Simulation summary

Within SevenNet-l3i5 (machine-learned potential), TaVMo₂S₆Se₂ (Pm) (remark: doubtful: it includes the strain energy of another functional's geometry) is found to have an energy of mixing from TaMoS3Se and VMoS3Se in the R3m structure of 1.808 meV/atom.